Computed values

According to r²SCAN, ZnB4O7 in Cmcm (gap: G0W0, wavelength: 193, thickness: 500) has a calculated Kane energy at the minimum direct band gap of 0.00 eV.

According to r²SCAN, ordered MgSe0.5S0.5 in Pnma, orthorhombic (gap: HSE06, wavelength: 589, thickness: 500) has a calculated Kane energy at the minimum direct band gap of 3.14 eV.

According to r²SCAN, Mg3Al2Si3O12 garnet (gap: HSE06, wavelength: 589, thickness: 500) has a calculated Kane energy at the minimum direct band gap of 0.00 eV.

At the r²SCAN level, Ba3CaMgSi2N6 in Cc, monoclinic (gap: HSE06, wavelength: 589, thickness: 500) shows a calculated Kane energy at the minimum direct band gap of 0.00 eV.

According to r2SCAN+rVV10, Tm7P3S6 in P-31m, trigonal (gap: HSE06, wavelength: 589, thickness: 500) (remark: 4f levels left out) has a calculated Kane energy at the minimum direct band gap of 2.44 eV.

According to r²SCAN, K4TiSiAs4 in I222 (gap: HSE06, wavelength: 589, thickness: 500) has a calculated Kane energy at the minimum direct band gap of 0.02 eV.

At the r²SCAN level, Al15Ti8IrO40 in P1 (gap: HSE06, wavelength: 589, thickness: 500) shows a calculated Kane energy at the minimum direct band gap of 0.00 eV.

At the r²SCAN level, Rb2Si4O9 in P6_3/m, hexagonal (gap: G0W0, wavelength: 193, thickness: 500) shows a calculated Kane energy at the minimum direct band gap of 0.00 eV.

At the r2SCAN+rVV10 level, CdPdSn2O6 in Cmmm, orthorhombic (gap: HSE06, wavelength: 589, thickness: 500) shows a calculated Kane energy at the minimum direct band gap of 0.00 eV.

According to r2SCAN+rVV10, Li2V7Si4S16 in P1, triclinic (gap: HSE06, wavelength: 589, thickness: 500) has a calculated Kane energy at the minimum direct band gap of 0.00 eV.

According to r²SCAN, cubic pyrochlore scandium digermanate (gap: HSE06, wavelength: 589, thickness: 500) has a calculated Kane energy at the minimum direct band gap of 0.14 eV.

At the r²SCAN level, LaYO3 (lanthanum yttriate) in R-3, rhombohedral (gap: HSE06, wavelength: 589, thickness: 500) shows a calculated Kane energy at the minimum direct band gap of 0.20 eV.

According to r2SCAN+rVV10, Li2TlCa4InO8 in I4mm (gap: HSE06, wavelength: 589, thickness: 500) has a calculated Kane energy at the minimum direct band gap of 0.22 eV.

At the r2SCAN+rVV10 level, TiSn5O12 in P2/c, monoclinic (gap: HSE06, wavelength: 589, thickness: 500) shows a calculated Kane energy at the minimum direct band gap of 0.68 eV.

At the r2SCAN+rVV10 level, K5LiIn2NHS5 in P1, triclinic (gap: HSE06, wavelength: 589, thickness: 500) shows a calculated Kane energy at the minimum direct band gap of 0.58 eV.

At the r²SCAN level, Ca3WO6 (tricalcium tungstate) in R3, rhombohedral (gap: HSE06, wavelength: 589, thickness: 500) shows a calculated Kane energy at the minimum direct band gap of 0.13 eV.

According to r²SCAN, MgZn2O3 in Cmc2_1, orthorhombic (gap: HSE06, wavelength: 589, thickness: 500) has a calculated Kane energy at the minimum direct band gap of 5.22 eV.

According to r²SCAN, BiRhO3 in Cmcm, orthorhombic (gap: HSE06, wavelength: 589, thickness: 500) has a calculated Kane energy at the minimum direct band gap of 0.37 eV.

According to r²SCAN, Ca9CdO10 in Cmmm, orthorhombic (gap: HSE06, wavelength: 589, thickness: 500) has a calculated Kane energy at the minimum direct band gap of 1.15 eV.

According to r²SCAN, Mg7HfSn7GeF48 in R3, rhombohedral (gap: HSE06, wavelength: 589, thickness: 500) has a calculated Kane energy at the minimum direct band gap of 0.00 eV.

At the r²SCAN level, SiC (carborundum) in Pnma, orthorhombic (gap: HSE06, wavelength: 589, thickness: 500) shows a calculated Kane energy at the minimum direct band gap of 0.00 eV.

According to r²SCAN, NaAg3Ge2O6 in P6_322, hexagonal (gap: HSE06, wavelength: 589, thickness: 500) has a calculated Kane energy at the minimum direct band gap of 0.00 eV.